Calculated properties

Q: What does DFT-PBEsol give for Cs4Hg2TeS3 in Pm (remark: doubtful: the cell and its end members may not have kept one structure)?
A: The mixing enthalpy with respect to Pbam Cs2HgS2 and Pbam Cs2HgTe2 is 9.083 meV atom⁻¹.